Simulation summary

Compound; Symmetry; System; Method; Remark; Result; observed
Cl12Cr3CsRb3V; R-3, #148; -; r²SCAN+rVV10; -; net spin moment 0.45 μ_B/atom; -
Be2GeLa2Si; P63mc, #186; (10-12) facet; GGA-PBEsol; -; γ_surf 1.39 J/m2; -
antifluorite Li2Se; -; -; r²SCAN; -; "elastic shear modulus 28 GPa; E 67 GPa"; -
C2CuLaO6; P21, #4; NSP calculation; r²SCAN+rVV10; -; ΔEf -1.98 eV/atom; -
B3Co4Fe3; P63mc, #186; double counting: fixed, bands: r2scan, kelvin: 600; r²SCAN+DMFT at 600 K with a fixed double counting, paramagnetic; -; "DMFT gap in the paramagnetic phase 0.0 eV; largest long-lived local moment along one axis in paramagnetic DMFT 1.11 μ_B; largest equal-time local moment ⟨m_z²⟩^(1/2) from dynamical mean-field theory (DMFT) 2.05 μ_B"; -
F8NbNi; P21, #4; -; r²SCAN+U+rVV10; the magnetic order is undecided; net spin moment 0.10 μ_B/atom; -
In4MnPd3Ti8; P4/mmm, #123; double counting: fixed, bands: pbesol, kelvin: 600; PBEsol+DMFT at 600 K with a fixed double counting, paramagnetic; -; "DMFT gap in the paramagnetic phase 0.0 eV; correlation-induced mass enhancement calculated with DMFT 1.33; DMFT electronic specific heat coefficient per formula unit 62.7 mJ/(mol K²); long-time local moment from DMFT 0.33 μ_B; instantaneous local moment (DFT+DMFT) 2.03 μ_B"; -
AsHMn2P2Sr2; Cmcm, #63; -; r²SCAN; -; "ρ 4.09 g/cc; energy relative to the most stable decomposition products 49 meV atom⁻¹; E_coh per atom 3.66 eV/atom"; -
B3S6Sc; P2/m, #10; -; r²SCAN+rVV10; -; ΔEf -0.75 eV/atom; -
Sn3BN5; Pbam; -; r²SCAN; -; net spin moment 0.00 μ_B/atom; -
In4(C4H10S)F12·H2O; P1; -; r²SCAN; -; volume 11.0 Å³ per atom; -
SrCaRuH6; F-43m; -; r²SCAN; -; "ρ 3.85 g/cc; energy relative to the most stable decomposition products 12 meV atom⁻¹; E_coh per atom 3.38 eV/atom"; -
CuHfO3; P21, #4; -; r²SCAN; -; volume 11.1 Å³ per atom; -
S7TiV2; P21/m, #11; -; r²SCAN+rVV10; -; ΔEf -1.08 eV/atom; -
K2RuNb3O11; P1; -; r²SCAN; -; net spin moment 0.00 μ_B/atom; -
MgTcO3; R3c; -; r²SCAN; -; K0 203 GPa; -
Zr2IrSn; C2/m; -; r²SCAN; -; ΔEf -0.77 eV/atom; -
CuKTe; P63/mmc, #194; (11-24) facet; r²SCAN; -; γ_surf 0.34 J/m2; -
FeV; I4/mcm, #140; (114) facet; GGA-PBEsol; -; γ_surf 2.61 J/m2; -
Mn3Sc2Si3Ti; Amm2, #38; -; r²SCAN; -; volume 15.7 Å³ per atom; -
Sc2SiTi; Pbcm, #57; -; r²SCAN; the magnetic order is undecided; "max. atomic moment 0.82 μ_B; saturation magnetisation μ_0M_s 0.13 T; magnitude of the spin polarisation P at the Fermi energy 11 %"; -
CHf6Zr2; R-3m, #166; -; r²SCAN; -; "ρ 11.30 g/cc; energy relative to the most stable decomposition products 29 meV atom⁻¹; E_coh per atom 6.59 eV/atom; Fermi-level density of states 0.59 per eV per atom"; -
C2K2MnO8; P-1, #2; -; r²SCAN+U; -; "max. atomic moment 2.62 μ_B; saturation magnetisation μ_0M_s 0.00 T; E(lowest non-FM order) − E(FM) -21.1 meV per magnetic atom"; -
Pt5Ge; C2/m; (110) surface; r²SCAN; -; vacuum work function 5.41 eV; -
HfTiFe3Ga; R3m; double counting: fixed, bands: r2scan, kelvin: 600; r²SCAN+DMFT at 600 K with a fixed double counting; -; relative DMFT spectral weight of the magnetic ions at the poorer gap edge (taken as 0 for no gap or a gap set by a wide band) 0.00 %; -
FeLu4O10Sb; P21/c, #14; -; r²SCAN+U; -; volume 13.2 Å³ per atom; -
C2OsW3; P-6m2, #187; (10-11) facet; r²SCAN; -; γ_surf 3.59 J/m2; -
AlF2IO3; P63, #173; -; diffusion Monte Carlo on cohesion (with LDA's fixed nodes); -; atomisation energy per atom calculated with diffusion QMC 4.03 eV/atom; -
full-Heusler Fe2SiTi; -; -; r²SCAN; -; "ρ 6.93 g/cc; energy relative to the most stable decomposition products -37 meV atom⁻¹; E_coh per atom 5.20 eV/atom"; -
In2SiTe5; P-3m1, #164; -; r²SCAN+rVV10; -; ΔEf -0.13 eV/atom; -
Ag2ZnSiS4; Pc; -; r²SCAN; -; net spin moment 0.00 μ_B/atom; -
TiSe2; R-3c; -; r²SCAN+rVV10; -; "ρ 4.91 g/cc; energy relative to the most stable decomposition products 17 meV atom⁻¹; E_coh per atom 4.73 eV/atom; Fermi-level density of states 0.19 per eV per atom"; "TiSe2 (P-3m1): cohesive energy = 4.49 eV per atom (heats of formation); TiSe2 (hexagonal, P-3m1): density = 5.26 g/cm³"